First-principles data

We ran PBEsol on the (10-11) surface of HfTiAl (space group No. 194) and found that its surface formation energy is 2.15 J m-2.
When CuZnGaSe3 (space group No. 8) is calculated with HSE06, the BTE-calculated κ_latt in the direction of easiest heat flow at 300 K (DFT-HSE06) is 7.61 W/(m·K).
We ran AMSET without the carriers' screening of phonons (r2SCAN's bands fitted to HSE06's, with spin-orbit coupling) on CuBe2GaSe4 (space group No. 121) and found that its polar optical phonon (POP) fraction of intrinsic hole scattering at 600 K is 97 %, its ratio of the maximum p-type power factor along the best axis to the worst-axis power factor at the same carrier concentration (AMSET, 600 K) is 1.3, its (S²σ)_max for hole doping along the highest-PF axis (AMSET, T = 600 K) is 16.4 μW/(cm K²), its σ (p = 10¹⁹ cm⁻³, 600 K, AMSET) is 32 S/cm and its hole drift mobility μ computed using AMSET at a carrier density of 10¹⁹ cm⁻³ and 600 K is 20 cm2/V·s.
We ran r2SCAN+rVV10 on YCu2ScTe4 (space group No. 10) and found that its average volume per atom is 26.8 Å³ per atom.